According to harmonic transition-state theory on r²SCAN+rVV10//rev-vdW-DF2, CH2C* → CH2* + C* on Al-terminated γ-TiAl(110) (remark: the same calculation in rev-vdW-DF2 missed its lab check on barriers; the slab's lower magnetic state isn't used) has a decadic logarithm of the forward rate coefficient in s⁻¹ at 200 °C of -1.2, a decadic logarithm of the forward rate coefficient in s⁻¹ at 300 °C of 1.2, a decadic logarithm of the forward rate coefficient in s⁻¹ at 400 °C of 2.9 and a log10 of the reverse reaction rate per site in s⁻¹ at unit coverages and 300 °C of -2.3.